Within rev-vdW-DF2, Ru(cyclo[CCHCHCHCHCH])(tmm) adsorbed on Ru(0001) (tmm: trimethylenemethane) (remark: this method missed its lab check) is found to have a formation energy, ΔE_form, using solid Ru, CH₄ gas and H₂ gas as references of 7.95 eV.
F on O's site in amorphous InGaZnO4 of low density (5.53 g/cm³) (at an O site originally bonded to Ga at 1.91 Å, Zn at 2.01 Å, Zn at 2.03 Å, Zn at 2.19 Å, Fermi level at the conduction band minimum, against ½F2 and ½O2) was studied in r2SCAN (remark: a learned potential made the glass; not checked against measurements; one site in one model), where its E_f (q = +1) equals -1.28 eV.
Within RPBE//rev-vdW-DF2, adsorbed CH₂NC(CH₃)NC on Ir(111) (remark: the same calculation in rev-vdW-DF2 missed its lab check) is found to have a formation energy referenced to gas-phase CH₄, NH₃ and H₂ of 5.93 eV.
Within HSE06 (relaxed in HSE06), an interstitial O2 molecule in amorphous In-Ga-Zn oxide (In:Ga:Zn = 2:1:2) (at a site beside a void where it rests at charge 0 as a triplet O2 molecule, with O bonded to no metal, and O bonded to Zn at 2.44 Å, Fermi level at the conduction band minimum, against O2 gas) (remark: a learned potential made the glass; not checked against measurements, and a related check on crystals missed; without dispersion; one site in one model; includes a lasting rearrangement of the glass) is found to have an E_f (q = -1) of 0.30 eV and an E_f (q = -2) of 0.12 eV.